Computed values

With HSE06 hybrid DFT, we obtain for the Hf1 N1 W1(11-20) surface (P3m1) (4.7 Å thick film) a calculated band gap of 0.00 eV.